Crystal  Case  Functional  Remark  Zn 2p core-level shift (CLS) averaged over 16 sites and referenced to the mean Zn binding energy in the defect-free film [eV]  XPS binding-energy shift of Zn 2p from the zinc average in the defect-free film (lowest value among 16 sites) [eV]  ΔBE(Zn 2p) relative to the Zn mean in the defect-free film (max of 16 sites) [eV]  Site-to-site variation (1σ) in the Zn 2p core-level shift across 16 sites [eV]  Zn 2p ⟨ΔEb⟩ over the 9 sites with bonds to 4 O (zero at the mean Zn binding energy of the film without defects) [eV]  Zn 2p ⟨ΔEb⟩ over the 6 sites with bonds to 5 O (zero at the mean Zn binding energy of the film without defects) [eV]
amorphous In-Ga-Zn oxide (In:Ga:Zn = 3:2:1)  random atom, defect-free  HSE06 ΔSCF on r2SCAN geometries  not checked against measurements; a learned potential made the glass  -0.01  -0.47  0.33  0.21  0.10  -0.18